At the Stillinger-Weber (force field) level, Zn4SeTeS2 (Cm) shows a transverse elastic wave velocity in the polycrystal of 2.709 km/s and a Debye temperature ΘD from the average sound velocity of 318.0 K. According to r2SCAN, NaLi2Rh3S6 (R-3) has a transverse elastic wave velocity in the polycrystal of 2.993 km/s and a Debye temperature ΘD from the average sound velocity of 389.3 K. At the r2SCAN level, Ti2PdSiGe (Pmc21) shows a transverse elastic wave velocity in the polycrystal of 3.699 km/s and a Debye temperature ΘD from the average sound velocity of 493.9 K. At the r2SCAN level, orthorhombic Pt6Al6NbTi3 (Pmm2, #25) shows a transverse elastic wave velocity in the polycrystal of 2.694 km/s and a Debye temperature ΘD from the average sound velocity of 360.8 K.